First-principles data

r2SCAN+rVV10 with HSE06 band edges run on cubic RuTe2(110) on trigonal HfSe2(0001), lattice match 2 finished: valence band offset Ev(RuTe2) − Ev(HfSe2) = -0.0484 eV, conduction band offset Ec(RuTe2) − Ec(HfSe2) = -0.346 eV
r2SCAN+rVV10 run on orthorhombic PbBr2(001) grown on cubic GaAs(111)B finished: interfacial work of separation = 0.258 J m-2, smallest cross-interface atomic separation = 2.39 Å, interface dipole = -0.0405 eV
r2SCAN+rVV10 with HSE06 band edges run on hexagonal WS2(0001) on tetragonal ThOS(001) finished: valence band offset Ev(WS2) − Ev(ThOS) = 1.34 eV, conduction band offset Ec(WS2) − Ec(ThOS) = 0.994 eV
r2SCAN with hybrid band edges run on amorphous Ga2O3 on 4H-SiC (remark: a learned potential made the glass) finished: hole barrier height = 2.56 eV; vs lab value: the interface of SiC with Ga2O3 (amorphous): valence band offset = 2.8 eV (SiC's edge is the higher, amorphous Ga2O3 with 6H-SiC, by PVD, XPS Kraut method)
r2SCAN+rVV10 run on CuAu(101) on TaN(001) (rock salt structure) finished: interfacial work of separation = 2.24 J m-2, metal–substrate work of adhesion Wa (not exceeding 2σ_metal) = 2.24 J m-2, wetting angle = 53.6 deg, interfacial spacing d = 2.57 Å
r2SCAN+rVV10 with HSE06 band edges run on hexagonal Mg(10-10)/hexagonal MnTe(10-10) contact, lattice match 3 (remark: this method failed a lab check: a barrier's change between two metals on one substrate) finished: Schottky barrier to the conduction band = 0.331 eV, Schottky barrier to the valence band = 0.734 eV
r2SCAN+rVV10 run on InSe(0001) [P63/mmc] grown on cubic RuSi(100) finished: interfacial work of separation = 0.776 J m-2, smallest cross-interface atomic separation = 2.47 Å, interface dipole = -0.136 eV
r2SCAN run on a-Al0.5In0.5O0.91N0.39/GaN stack (remark: a learned potential made the glass) finished: insulator density = 4.81 g/cm³